Computed values

Q: What does revPBE give for LaYAl2O6 [P4/mmm, no. 123]?
A: The hole mass (harmonic mean over directions) is 0.828 m_e.

Q: What does DFT-PBEsol give for θ-Al2O3 [C2/m, no. 12]?
A: The hole mass (harmonic mean over directions) is 4.163 m_e.

Experiment gives unstrained SiC (3C, F-43m) a hole mass of 0.45 m_e.
Task: estimate the PW91 result for 3C-SiC (+1.5% uniaxial strain along [110], other dimensions held).
Answer: hole mass (harmonic mean over directions) 0.498 m_e

Task: estimate the DFT-PBEsol result for La2ScAlO6 [R-3] (-1% biaxial strain in the (0001) plane) (remark: doubtful).
Answer: hole mass (harmonic mean over directions) 1.633 m_e

Q: What does DFT (LDA) give for a two-dimensional crystal of Ga3As2N (on the lattice of Ga3P2N)?
A: The hole mass (harmonic mean over directions) is 0.515 m_e.

Task: estimate the PBEsol+D3 result for MgCdZnS3 [P3m1, no. 156].
Answer: hole mass (harmonic mean over directions) 0.480 m_e

Task: estimate the DFT-PBEsol result for Y2ScInN4 [Pmmm] (+6.75% shear strain between [100] and [010]).
Answer: hole mass (harmonic mean over directions) 0.309 m_e

Q: What does DFT-PBE give for Al2SbAs [P-4m2, no. 115]?
A: The hole mass (harmonic mean over directions) is 0.177 m_e, the shear modulus (Hill average) is 33.55 GPa, the Young's modulus (Hill average) is 84.10 GPa, the elastic constant C11 is 107.7 GPa and the elastic constant C12 is 21.71 GPa.

Q: What does DFT-PBE give for ZnGeO3 ilmenite (+2% uniaxial strain along [1-100], other dimensions held) (remark: doubtful)?
A: The hole mass (harmonic mean over directions) is 2.843 m_e.

Task: estimate the PBE+D3 result for a two-dimensional crystal of Sn3S4Se2 (+0.75% uniaxial strain in its plane, at right angles to a shortest lattice vector).
Answer: hole mass (harmonic mean over directions) 0.390 m_e

Q: What does DFT (LDA) give for a two-dimensional crystal of Cu2WS2Se2 (-1.6% biaxial strain in its plane)?
A: The hole mass (harmonic mean over directions) is 0.487 m_e.

Task: estimate the DFT-r2SCAN result for Cd5ZnS5Se [P2, no. 3] (-3% uniaxial strain along [001]).
Answer: hole mass (harmonic mean over directions) 0.368 m_e, energy relative to the unstrained cell 2.569 meV/atom and uniaxial stress, positive in tension -0.944 GPa